Task: estimate the r2SCAN meta-GGA result for the (11-20) surface of Pt3Cu4 [R3m] (6.7 Å film).
Answer: surface energy γ 2.00 J/m^2

Task: estimate the MACE-MPA-0 (machine-learned potential) result for the (112̄0) surface of trigonal Rh₂SrO₆ [No. 162] (7.8 Å thick).
Answer: surface energy γ 0.71 J/m^2

Task: estimate the PET-OMat-S (machine-learned potential) result for the (010) surface of orthorhombic Pt₂Mg₅Ba [No. 71] (12.2 Å thick).
Answer: surface energy γ 0.64 J/m^2

Task: estimate the DFT (PBEsol) result for the (100) surface of tetragonal TaTi₂Ge₂ [No. 127] (6.8 Å thick).
Answer: surface energy γ 2.57 J/m^2

Task: estimate the HSE06 hybrid DFT result for the (010) surface of TiAlNb2C4 [C2/m] (6.2 Å film) (remark: doubtful: it includes the strain energy of another functional's geometry).
Answer: surface energy γ 3.31 J/m^2

Task: estimate the r2SCAN meta-GGA result for the (101̄0) surface of trigonal GaIn₂La₃ [No. 164] (9.4 Å thick).
Answer: surface energy γ 0.89 J/m^2

Task: estimate the r2SCAN meta-GGA result for the (100) surface of monoclinic Zn₃Ni₂Hf₂ [No. 12] (12.3 Å thick).
Answer: surface energy γ 2.07 J/m^2

Q: What does HISS give for the (010) surface of orthorhombic Pd₅V [No. 65] (17.1 Å thick) (remark: doubtful: it includes the strain energy of another functional's geometry)?
A: The surface energy γ is 1.25 J/m^2.

Q: What does vdW-DF-cx give for the (101) surface of tetragonal AgLaF₄ [No. 123] (13.2 Å thick) (remark: doubtful: it includes the strain energy of another functional's geometry)?
A: The surface energy γ is 0.51 J/m^2.

Q: What does r2SCAN meta-GGA give for the (001) surface of Pd8InGa2 [Immm] (18.2 Å film)?
A: The surface energy γ is 1.52 J/m^2.

Q: What does HSE06 hybrid DFT give for the (100) surface of tetragonal Zn₂RuY [No. 139] (4.0 Å thick) (remark: doubtful: it includes the strain energy of another functional's geometry)?
A: The surface energy γ is 1.10 J/m^2.

Q: What does HSEsol+SOC give for the (100) surface of orthorhombic SnCdPbTe₃ [No. 44] (8.8 Å thick) (remark: doubtful: it includes the strain energy of another functional's geometry)?
A: The surface energy γ is 0.30 J/m^2.